DFT results

Task: estimate the HSE06 hybrid DFT result for a single oxygen vacancy with an added NH unit near the amorphous ZrO2/amorphous Al2O3 heterointerface (a-Al2O3 side of interface 1, d = 0.1 Å) (remark: one site in one model; this method missed its lab check).
Answer: E(+2/0) − EV, with EV of amorphous ZrO2 1.66 eV